Simulation summary

We ran HSE on La3As2Sb (P-3m1) and found that its N(E) within ~0.2 eV of EF is 0.063 states/eV per atom, its Hill-averaged shear modulus GH is 40.41 GPa, its VRH-averaged elastic modulus E is 100.3 GPa, its C11 is 114.3 GPa, its C12 is 33.35 GPa and its C13 is 45.61 GPa.